Task: estimate the DFT-r2SCAN result for YNiGe2 (Cmcm).
Answer: density 6.91 g/cm³, energy above competing phases -16 meV/atom, cohesive energy 4.88 eV/atom and states at Fermi level 0.40 per eV per atom

Task: estimate the DFT-r2SCAN result for CrK3As2 (Ibam).
Answer: density 2.80 g/cm³, cohesive energy 2.43 eV/atom and states at Fermi level 0.301 per eV per atom

Task: estimate the DFT-r2SCAN result for YZrF7 (P21/m).
Answer: density 3.71 g/cm³, energy above competing phases 19 meV/atom and cohesive energy 6.00 eV/atom

Q: What does DFT-r2SCAN give for Nd2O6 (R-3c)?
A: The density is 6.13 g/cm³.